formula & system & functional & remark & infrared intensity (per cell, field normal to the surface) [km/mol] \\
\hline
α-cristobalite SiO2(101) surface with 4.9 single silanol groups per nm² & band of the O-H stretch of weakly hydrogen-bonded OH bonded to Si (the higher in wavenumber of 2 such; 2 modes per cell) at the reacting site before the step O-H* + Ir(EtCp)(cod) → O-Ir(cod)* + EtCpH (cod = 1,5-cyclooctadiene), computational cell 1.6 nm² in area & r2SCAN+rVV10 & not checked against measurements & 8.9 \\